Computed values

wurtzite AlN [P63mc], Si on N's site, charge +2, spin 3/2, about C3v symmetry, nucleus: Al with 4 N at 1.86 to 1.90 Å, 4.9 Å from the atom with the most spin, mean of 6 alike | PBEsol on HSE06 geometries (remark: the isotropic part lacks core polarization) | ²⁷Al isotropic hyperfine coupling constant 2.86 MHz | ²⁷Al anisotropic hyperfine constant b (A∥ = a + 2b) 0.64 MHz